formula	space group	system	functional	work function [eV]
Al2ZnPt3Zr3	Amm2, orthorhombic	(010) facet, 6.1 Å thick	r2SCAN+SOC	3.79